Simulation summary

[Co(C₂H₄O₇P₂)(H₂O)₃]⁻(aq), octahedral, quintet, ligand bound by 1 alcohol O and 2 phosphoryl O, protonated at phosphoryl O; ligand, in any protonation state: 1-hydroxyethane-1,1-diphosphonate; B3LYP-D4/C-PCM with no outer waters (remark: a ligand is largely a radical, so the oxidation state is only formal); shortest bond length from Co to the ligand's phosphoryl O: 2.065 Å; longest bond length from Co to the ligand's phosphoryl O: 2.083 Å; bond length from Co to the ligand's alcohol O: 2.103 Å; r_min(Co–O_water): 2.137 Å; d_max(Co–OH2): 2.147 Å